MACE-MPA-0 (machine-learned potential) run on monoclinic SnPbGe4 (space group #8) finished: cell volume per atom = 27.8 Å³/atom
r2SCAN meta-GGA run on AuSb (space group Cmcm) finished: cell volume per atom = 25.0 Å³/atom
mBEEF run on rhombohedral ScCa2BiO6 (space group #146) finished: cell volume per atom = 13.5 Å³/atom
MACE-MPA-0 (machine-learned potential) run on tetragonal Ga2Te5 (digallium pentatelluride) (space group #87), +1.5% strain applied along the [100] axis finished: cell volume per atom = 33.2 Å³/atom
GGA-PBEsol run on tetragonal Sn3Ge2C (space group #119), -1% strain applied along the [001] axis finished: cell volume per atom = 23.8 Å³/atom
DFT-LDA run on trigonal Sr2CaTe3 (space group #164) finished: cell volume per atom = 33.2 Å³/atom
GGA-PBEsol run on Tl2CdZnF6 (space group Fm-3m) finished: cell volume per atom = 15.3 Å³/atom
rVV10 run on trigonal CdZnTe2 (space group #156) finished: cell volume per atom = 34.0 Å³/atom